First-principles data

Compound, Symmetry, System, Method, Remark, Result
rhombohedral InTeS2, "R-3m, #166", "(10-10) surface plane, film 6.5 angstroms in thickness", r2SCAN meta-GGA, -, computed bandgap energy 0.00 eV
triclinic Sn2Hg2Ag3CuS4Se4, "P1, #1", -, DFT-LDA, -, computed bandgap energy 0.00 eV
orthorhombic Pt3BaAs, "Cmcm, #63", -, HSE12s, -, computed bandgap energy 0.00 eV
rhombohedral In4PAs3, "R-3m, #166", "(11-20) surface plane, film 9.9 angstroms in thickness", r2SCAN meta-GGA, -, surface energy per unit area 0.61 J m⁻²
orthorhombic Cu5Ni, "Amm2, #38", "(010) surface plane, film 7.5 angstroms in thickness", r2SCAN+rVV10, -, N(E) within ~0.2 eV of EF 0.418 states/eV per atom
orthorhombic Nb4LiO6, "Pmmm, #47", "neutral Nb vacancy (site 1 of 3), 33-atom supercell, referenced to the pure elements", r2SCAN+SOC, doubtful: it includes the strain energy of another functional's geometry, E_f 2.74 eV
rhombohedral Zn2Zr3Sc2, "R3m, #160", -, DFT (PBEsol), "doubtful: the average over energy may be far from the value at the Fermi level itself, and can even change the other way", N(E) within ~0.2 eV of EF 0.623 states/eV per atom
perovskite CsCaH3, Pm-3m, -, DFT-LDA, -, computed bandgap energy 2.69 eV